Calculated properties

## orthorhombic AuPtIrMn (space group Pmmm, No. 47), on the lattice of TiIrPtAu
HSE06 hybrid DFT results
remark: without LO-TO splitting
maximum zone-center phonon frequency (no LO-TO splitting): 218 1/cm

## trigonal LuAl2LaO6 (space group P3m1, No. 156)
MACE-MPA-0 (machine-learned potential) results
remark: without LO-TO splitting
maximum zone-center phonon frequency (no LO-TO splitting): 788 1/cm

## tetragonal AuAg2 (space group I4/mmm, No. 139)
HSE06 hybrid DFT results
remark: without LO-TO splitting
maximum zone-center phonon frequency (no LO-TO splitting): 143 1/cm

## Cu2In2Se3S (space group C2), at 4 GPa
DFT (PBEsol) results
remark: without LO-TO splitting
maximum zone-center phonon frequency (no LO-TO splitting): 329 1/cm